[r²SCAN+rVV10] RbAgTeCl6 [P312]: average Bader charge of Rb = 0.88 e, average Bader charge of Ag = 0.64 e, average Bader charge of Te = 1.85 e, average Bader charge of Cl = -0.56 e
[r²SCAN] Y2ScPt2In3 [Amm2]: Vzz(Y) = 6.88 ×10²¹ V/m², Y quadrupolar asymmetry parameter ηQ = 0.45, Vzz(Sc) = 3.68 ×10²¹ V/m², Sc quadrupolar asymmetry parameter ηQ = 0.27, absolute value of eQV_zz/h at the scandium nucleus = 19.6 MHz, position of the highest-frequency peak in the scandium NQR spectrum = 4.16 MHz
[r²SCAN] Ca8PdSn2 [C2/m]: volume-normalised absorption cross-section of a small spherical particle in water over 400–700 nm = 24 μm²/μm³, volume-normalised absorption cross-section of a small spherical particle in water over 700–1350 nm = 7.2 μm²/μm³
[r²SCAN] RbAg2Be2F7 [R32]: formation energy per atom = -2.62 eV/atom